Computed values

* pseudomorphic Si0.5Ge0.5/Si(001), Si atom (bonded to 2 Si at 2.34 to 2.35 Å and 2 Ge at 2.38 to 2.44 Å; 3.9 Å from the defect's centre; 4.9 Å into the Si0.5Ge0.5 from the interface) at a Si vacancy (charge -2; 7.7 Å into the Si0.5Ge0.5 from the interface) in a stack: PBEsol ΔSCF on HSE06 geometries (remark: atoms' shifts narrowly missed their lab check; one small model of the interface; not converged with the cell's size; the frozen core made Si's shifts 12% too large in test molecules) Si 2p BE shift (reference: mean line position inside defect-free Si0.5Ge0.5) -0.63 eV, initial-state contribution to the Si 2p core-level shift relative to the mean line position inside defect-free Si0.5Ge0.5 -0.55 eV, Si 2p final-state shift vs. the average peak position in the interior of the pristine Si0.5Ge0.5 -0.08 eV
* SiO2 on Si(110), Si atom (bonded to 3 Si at 2.36 to 2.51 Å; 2.1 Å from the defect's centre; 8.9 Å into the Si from the interface) at a Si vacancy (charge 0; 8.6 Å into the Si from the interface) in a stack: PBEsol ΔSCF on HSE06 geometries (remark: atoms' shifts narrowly missed their lab check; one small model of the interface; the frozen core made Si's shifts 12% too large in test molecules) Si 2p core-level shift relative to the mean binding energy inside defect-free Si 0.04 eV, Si 2p initial-state shift with respect to the average binding energy in the interior of the silicon without the defect 0.49 eV, ΔBE(Si 2p), final-state term, w.r.t. mean line inside defect-free Si -0.45 eV
* HfO2/SiO2 on Si0.75Ge0.25(001) strained to Si, Si atom (bonded to 3 Si at 2.30 to 2.34 Å and 1 Ge at 2.37 Å; 4.1 Å from the defect's centre; 6.0 Å into the Si0.75Ge0.25 from the Si0.75Ge0.25/SiO2 interface at the channel's upper face) at C on Si's site with added H (charge -1; 3.0 Å into the Si0.75Ge0.25 from the Si0.75Ge0.25/SiO2 interface at the channel's upper face) in a stack: HSE06 ΔSCF (remark: atoms' shifts narrowly missed their lab check; one small model of the interface; the alloy is an ordered stand-in; the frozen core made Si's shifts 12% too large in test molecules) Si 2p BE shift (reference: mean line position inside defect-free Si0.75Ge0.25) -0.62 eV
* SiO2 on 4H-SiC(11-20), Si atom (bonded to 3 C at 1.89 to 1.94 Å and 1 Si at 2.43 Å; 1.5 Å from the defect's centre; 0.7 Å into the 4H-SiC from the interface) at an O vacancy (charge 0; 0.6 Å into the amorphous SiO2 from the interface) in a stack: r2SCAN ΔSCF on HSE06 geometries (remark: atoms' shifts narrowly missed their lab check; one small model of the interface; the frozen core made Si's shifts 12% too large in test molecules) E_B(Si 2p) − ⟨E_B⟩(Si 2p inside defect-free 4H-SiC) -0.09 eV
* SiO2/Si3N4 stack, Si atom (bonded to 3 N at 1.82 to 1.93 Å; 5.5 Å from the defect's centre; 2.1 Å into the amorphous Si3N4 from the interface) at a Si dangling bond (backed by three N) with Al in place of the Si (charge -3; spin moment 1 μB; 2.1 Å into the amorphous Si3N4 from the interface) in a stack: r2SCAN ΔSCF on HSE06 geometries (remark: atoms' shifts narrowly missed their lab check; one small model of the interface; the mean of any spin-split line; the frozen core made Si's shifts 12% too large in test molecules) Si 2p CLS vs. mean BE inside defect-free a-Si3N4 -3.08 eV
* SiO2 on Si0.75Ge0.25(001) strained to Si, Si atom (bonded to 3 Si at 2.33 to 2.34 Å and 1 Ge at 2.37 Å; 2.6 Å from the defect's centre; 8.9 Å into the Si0.75Ge0.25 from the interface) at interstitial H (charge -1; 8.9 Å into the Si0.75Ge0.25 from the interface) in a stack: HSE06 ΔSCF (remark: atoms' shifts narrowly missed their lab check; one small model of the interface; the alloy is an ordered stand-in; the frozen core made Si's shifts 12% too large in test molecules) Si 2p BE shift (reference: mean line position inside defect-free Si0.75Ge0.25) -0.53 eV
* HfO2/SiO2 on a (001)-oriented silicon substrate, Si atom (bonded to 2 O at 1.63 to 1.64 Å and 2 Si at 2.37 to 2.44 Å; 4.6 Å from the defect's centre; 0.2 Å into the Si from the Si/SiO2 interface at the channel's upper face) at interstitial H (charge +1; 0.9 Å into the Si from the Si/SiO2 interface at the channel's upper face) in a stack: PBEsol ΔSCF on HSE06 geometries (remark: atoms' shifts narrowly missed their lab check; one small model of the interface; the frozen core made Si's shifts 12% too large in test molecules) defect-induced shift in the Si 2p binding energy of the same atom 0.20 eV, initial-state contribution to the Si 2p core-level shift relative to the same atom without the defect 0.24 eV, final-state component of the Si 2p CLS vs. the same atom in the defect-free cell -0.04 eV
* Si4O5N2 on Si(001), Si atom (bonded to 1 H at 1.47 Å, 1 N at 1.71 Å and 2 Si at 2.33 to 2.35 Å; bonded to the added H; 1.2 Å into the Si from the interface) at interstitial H (charge -1; 0.1 Å into the amorphous Si4O5N2 from the interface) in a stack: r2SCAN ΔSCF on HSE06 geometries (remark: atoms' shifts narrowly missed their lab check; one small model of the interface; the frozen core made Si's shifts 12% too large in test molecules) defect-induced shift in the Si 2p binding energy of the same atom -1.34 eV